{"compound": "monoclinic BaSr₃Te₂Br₄", "space_group": "Pm, no. 6", "method": "rVV10", "average volume per atom [A^3/atom]": 38.1}
{"compound": "tetragonal Ru₂GaP", "space_group": "P4/mmm, no. 123", "method": "SCAN", "average volume per atom [A^3/atom]": 12.7}
{"compound": "cubic TiNi₂", "space_group": "Fd-3m, no. 227", "method": "SCAN+rVV10", "average volume per atom [A^3/atom]": 12.0}
{"compound": "tetragonal MgTa₂Zr", "space_group": "P4mm, no. 99", "method": "LAK", "average volume per atom [A^3/atom]": 20.8}
{"compound": "Y2Rh4Ga3BC2", "space_group": "Amm2", "method": "DFT (r2SCAN)", "average volume per atom [A^3/atom]": 15.8}
{"compound": "tetragonal Ir₃In₂Al", "space_group": "P4/mmm, no. 123", "system": "under biaxial strain of +1.2% in the (001) plane", "method": "r2SCAN+SOC", "average volume per atom [A^3/atom]": 15.8}
{"compound": "orthorhombic Pd₉AlIn₂", "space_group": "Immm, no. 71", "method": "PET-MAD-S 1.6 (machine-learned potential)", "average volume per atom [A^3/atom]": 15.5}
{"compound": "rhombohedral YAuO₂", "space_group": "R-3m, no. 166", "method": "DFT-LDA", "average volume per atom [A^3/atom]": 15.7}